{"compound": "Fe₃H", "space_group": "P4/nmm", "method": "r²SCAN", "mass per unit volume [g cm⁻³]": 7.49, "energy above the lowest-energy combination of other phases [meV per atom]": 25, "cohesive energy [eV/atom]": 4.06, "DOS at E_F [per eV per atom]": 0.41}